Computed values

- InSrO6I (space group P312, No. 149), cell parameters taken from RaInO6I: GAM (remark: without LO-TO splitting) ω_max(Γ) 635 cm^-1